Relaxed structures from a DFT study of Al on Ga's site next to Be on Ga's site in GaN (P63mc)

They can include metastable forms, forms that only their symmetry keeps from distorting, and reference structures, such as a clean host or a free molecule. Many lattices were held, and may come from another functional. Learned potentials proposed many of the starting structures, and made any amorphous part.

A supercell with the defect (1 Al, 1 Be, 34 Ga and 36 N atoms, net moment 1 μB), relaxed in r2SCAN:
72
Lattice="-7.9599 2.7574 5.1846 7.9599 -2.7574 5.1846 4.7759 8.2721 5.1846" pbc="T T T"
N -0.008 1.844 1.954
Ga -1.562 0.868 2.594
Ga 1.56 0.874 2.583
N 6.369 -1.849 4.544
N 1.593 0.924 4.543
N 4.779 0.916 4.549
N -3.181 3.671 4.546
N 0 3.672 4.546
N -1.598 0.875 4.561
N 3.195 3.682 4.55
Ga 4.778 -0.926 5.186
Ga -3.184 1.832 5.185
Ga -0.009 1.829 5.182
Ga 3.186 1.84 5.186
Ga 6.367 1.843 5.189
Ga -1.592 4.596 5.182
Ga 1.593 4.594 5.184
Ga 4.78 4.612 5.201
Ga 3.199 7.345 5.203
N 4.797 -0.939 7.144
N -3.212 1.831 7.142
N -0.007 1.837 7.141
N 3.195 1.858 7.143
N 6.36 1.866 7.143
N -4.795 4.575 7.14
N -1.596 4.594 7.139
N 1.594 4.596 7.138
N 7.963 4.595 7.135
N 0.034 7.345 7.146
N 4.779 4.732 7.169
N 3.306 7.285 7.169
N 6.249 7.287 7.17
Be 4.778 6.437 7.443
Ga -1.606 0.914 7.768
Ga 1.598 0.933 7.777
Ga 4.784 0.915 7.775
Ga 7.952 0.928 7.775
Ga -3.191 3.671 7.778
Ga 0.003 3.681 7.777
Ga 3.218 3.724 7.767
Ga 6.341 3.729 7.769
Ga 9.555 3.682 7.77
Ga -4.779 6.42 7.777
Ga -1.574 6.434 7.777
Ga 1.66 6.433 7.778
Ga 7.9 6.435 7.768
Ga 0.01 9.188 7.778
N 1.589 0.912 9.735
N 0.004 3.685 9.733
N 3.187 3.672 9.728
N 6.371 3.681 9.73
N 9.563 3.681 9.731
N -1.591 6.441 9.735
N 7.956 6.435 9.728
N 1.63 6.458 9.743
N -3.184 9.193 9.704
N -0.01 9.196 9.736
N 4.735 6.458 9.893
Ga -0.003 1.841 10.369
Ga 3.182 1.832 10.368
Ga 1.6 4.605 10.367
Ga 4.775 4.583 10.357
Ga 7.966 4.596 10.371
Ga 0.009 7.351 10.366
Al 3.156 7.369 10.356
Ga 6.376 7.363 10.356
Ga -1.607 10.103 10.386
N 1.595 4.596 12.325
N 4.782 4.589 12.324
N 3.182 7.353 12.265
N 6.375 7.357 12.323
Ga 4.77 6.439 12.94

A supercell with the defect (1 Al, 1 Be, 34 Ga and 36 N atoms, net moment 1 μB), relaxed in HSE06:
72
Lattice="-7.9599 2.7574 5.1846 7.9599 -2.7574 5.1846 4.7759 8.2721 5.1846" pbc="T T T"
N -0.008 1.844 1.955
Ga -1.561 0.866 2.591
Ga 1.558 0.872 2.579
N 6.368 -1.844 4.543
N 1.593 0.923 4.541
N 4.778 0.918 4.549
N -3.182 3.672 4.545
N 0 3.671 4.546
N 3.19 3.68 4.55
N -1.598 0.878 4.56
Ga 4.78 -0.925 5.184
Ga -3.186 1.835 5.184
Ga -0.008 1.829 5.182
Ga 3.187 1.843 5.185
Ga 6.367 1.842 5.189
Ga -1.591 4.593 5.18
Ga 1.592 4.594 5.185
Ga 4.779 4.606 5.188
Ga 3.193 7.348 5.191
N 4.798 -0.939 7.143
N -3.213 1.833 7.141
N -0.007 1.837 7.14
N 3.195 1.859 7.142
N 6.36 1.866 7.143
N -4.796 4.574 7.14
N -1.595 4.593 7.138
N 1.593 4.596 7.139
N 7.961 4.595 7.135
N 0.034 7.346 7.146
N 4.778 4.729 7.156
N 3.303 7.287 7.157
N 6.252 7.288 7.156
Be 4.779 6.436 7.342
Ga -1.607 0.919 7.771
Ga 1.599 0.937 7.78
Ga 4.784 0.915 7.773
Ga 7.952 0.928 7.774
Ga -3.192 3.672 7.776
Ga 0.003 3.68 7.777
Ga 3.218 3.726 7.764
Ga 6.34 3.73 7.765
Ga 9.55 3.679 7.773
Ga -4.783 6.418 7.779
Ga -1.571 6.431 7.78
Ga 1.661 6.433 7.774
Ga 7.898 6.434 7.763
Ga 0.015 9.187 7.781
N 1.588 0.917 9.735
N 0.005 3.685 9.734
N 3.186 3.673 9.726
N 6.37 3.681 9.728
N 9.557 3.679 9.731
N -1.589 6.438 9.734
N 7.956 6.435 9.726
N 1.628 6.457 9.741
N -3.186 9.193 9.704
N -0.006 9.194 9.736
N 4.737 6.456 9.993
Ga -0.003 1.842 10.37
Ga 3.181 1.831 10.368
Ga 1.6 4.605 10.368
Ga 4.775 4.551 10.379
Ga 7.965 4.596 10.372
Ga 0.006 7.352 10.366
Al 3.131 7.383 10.38
Ga 6.404 7.379 10.378
Ga -1.603 10.106 10.373
N 1.594 4.595 12.324
N 4.781 4.583 12.333
N 3.177 7.356 12.28
N 6.381 7.36 12.332
Ga 4.772 6.438 12.942

A supercell with the defect (1 Al, 1 Be, 34 Ga and 36 N atoms, net moment 1 μB), relaxed in PBEsol:
72
Lattice="-7.9599 2.7574 5.1846 7.9599 -2.7574 5.1846 4.7759 8.2721 5.1846" pbc="T T T"
N -0.007 1.845 1.952
Ga -1.571 0.864 2.596
Ga 1.562 0.872 2.588
N 6.369 -1.851 4.541
N 1.593 0.925 4.543
N 4.78 0.917 4.548
N -3.179 3.67 4.546
N 0 3.677 4.547
N 3.201 3.684 4.549
N -1.592 0.882 4.559
Ga 4.775 -0.928 5.186
Ga -3.182 1.825 5.184
Ga -0.006 1.832 5.182
Ga 3.184 1.84 5.187
Ga 6.368 1.85 5.189
Ga -1.593 4.606 5.184
Ga 1.6 4.599 5.182
Ga 4.783 4.63 5.236
Ga 3.214 7.34 5.235
N 4.792 -0.934 7.143
N -3.204 1.828 7.14
N -0.005 1.837 7.14
N 3.192 1.851 7.142
N 6.363 1.86 7.141
N -4.788 4.581 7.14
N -1.594 4.595 7.14
N 1.595 4.596 7.135
N 7.965 4.594 7.133
N 0.027 7.346 7.143
N 4.779 4.719 7.179
N 3.29 7.295 7.174
N 6.269 7.3 7.175
Ga -1.604 0.896 7.768
Ga 1.594 0.914 7.776
Ga 4.781 0.913 7.776
Ga 7.954 0.925 7.777
Ga -3.192 3.666 7.779
Ga 0.003 3.677 7.779
Ga 3.218 3.714 7.772
Ga 6.337 3.723 7.773
Ga 9.565 3.685 7.767
Ga -4.768 6.428 7.776
Ga -1.589 6.44 7.777
Ga 1.651 6.437 7.78
Be 4.754 6.424 7.802
Ga 7.899 6.433 7.773
Ga -0.005 9.191 7.775
N 4.743 6.455 9.625
N 1.591 0.91 9.733
N 0.004 3.684 9.732
N 3.189 3.674 9.727
N 6.374 3.683 9.729
N 9.571 3.682 9.726
N -1.592 6.446 9.734
N 7.956 6.433 9.728
N 1.631 6.453 9.74
N -3.182 9.194 9.697
N -0.011 9.198 9.732
Ga 4.779 4.646 10.324
Al 3.217 7.339 10.32
Ga 6.327 7.336 10.324
Ga -0.002 1.839 10.368
Ga 3.185 1.837 10.37
Ga 1.604 4.606 10.368
Ga 7.972 4.597 10.37
Ga 0.017 7.354 10.365
Ga -1.618 10.097 10.418
N 3.19 7.348 12.245
N 1.597 4.595 12.323
N 4.783 4.595 12.296
N 6.37 7.353 12.295
Ga 4.77 6.435 12.941

A supercell with the defect (1 Al, 1 Be, 34 Ga and 36 N atoms, net moment 1 μB), relaxed in RPBE:
72
Lattice="-7.9599 2.7574 5.1846 7.9599 -2.7574 5.1846 4.7759 8.2721 5.1846" pbc="T T T"
N -0.009 1.846 1.952
Ga -1.569 0.858 2.597
Ga 1.559 0.868 2.587
N 6.368 -1.854 4.54
N 1.593 0.927 4.543
N 4.781 0.916 4.55
N -3.178 3.668 4.547
N -0.001 3.677 4.548
N -1.593 0.872 4.562
N 3.204 3.684 4.551
Ga 4.774 -0.929 5.187
Ga -3.181 1.822 5.184
Ga -0.008 1.831 5.183
Ga 3.185 1.84 5.187
Ga 6.368 1.851 5.189
Ga -1.594 4.607 5.184
Ga 1.6 4.599 5.181
Ga 4.784 4.633 5.239
Ga 3.216 7.339 5.238
N 4.795 -0.938 7.144
N -3.207 1.826 7.141
N -0.007 1.837 7.141
N 3.193 1.852 7.143
N 6.362 1.864 7.142
N -4.79 4.578 7.141
N -1.595 4.595 7.141
N 1.595 4.596 7.136
N 7.967 4.593 7.133
N 0.032 7.344 7.145
N 4.779 4.737 7.186
N 3.305 7.287 7.178
N 6.251 7.291 7.182
Ga -1.606 0.893 7.765
Ga 1.594 0.914 7.776
Ga 4.782 0.911 7.776
Ga 7.953 0.926 7.777
Ga -3.193 3.665 7.78
Ga 0.003 3.677 7.779
Ga 3.221 3.717 7.771
Ga 6.335 3.728 7.772
Ga 9.568 3.686 7.765
Ga -4.766 6.427 7.776
Ga -1.588 6.441 7.777
Ga 1.658 6.437 7.781
Be 4.754 6.426 7.803
Ga 7.893 6.434 7.772
Ga -0.006 9.191 7.775
N 4.733 6.461 9.613
N 1.59 0.909 9.735
N 0.005 3.686 9.733
N 3.19 3.673 9.727
N 6.374 3.685 9.73
N 9.573 3.683 9.725
N -1.591 6.448 9.735
N 7.954 6.434 9.729
N 1.64 6.458 9.743
N -3.183 9.195 9.691
N -0.014 9.199 9.733
Ga 4.778 4.652 10.32
Al 3.219 7.338 10.316
Ga 6.321 7.335 10.319
Ga -0.003 1.84 10.368
Ga 3.185 1.836 10.37
Ga 1.607 4.608 10.368
Ga 7.973 4.597 10.371
Ga 0.02 7.354 10.364
Ga -1.621 10.096 10.422
N 3.191 7.347 12.231
N 1.598 4.594 12.325
N 4.783 4.594 12.293
N 6.371 7.353 12.291
Ga 4.77 6.435 12.936
